1. Ti<sub>2</sub>Ca<sub>3</sub>O<sub>7</sub> (Imm2): r2SCAN calculated E<sub>g</sub> of the non-polar reference phase 2.30 eV
2. Bi<sub>4</sub>Ba<sub>8</sub>O<sub>17</sub> (P1): r2SCAN calculated E<sub>g</sub> of the non-polar reference phase 1.06 eV
3. C₈H₆CdClN₃O₃S (P2₁): r²SCAN+rVV10 calculated E<sub>g</sub> of the non-polar reference phase 4.36 eV
4. Tl2MoO4 (C2): r2SCAN calculated E<sub>g</sub> of the non-polar reference phase 3.38 eV
5. GeSiON<sub>2</sub> (P2<sub>1</sub>): r2SCAN calculated E<sub>g</sub> of the non-polar reference phase 2.50 eV
6. 2H-ZnS: r2SCAN calculated E<sub>g</sub> of the non-polar reference phase 1.97 eV
7. CuP<sub>4</sub>N<sub>7</sub> (Pmn2<sub>1</sub>): r2SCAN calculated E<sub>g</sub> of the non-polar reference phase 1.76 eV
8. BaSi<sub>2</sub>O<sub>2</sub>N<sub>2</sub> (Cmc2<sub>1</sub>): r2SCAN calculated E<sub>g</sub> of the non-polar reference phase 2.52 eV